Simulation summary

Task: estimate the r²SCAN result for tetragonal Mn2B (I4/mcm).
Answer: growth of the moments for 1% more volume 1.71 %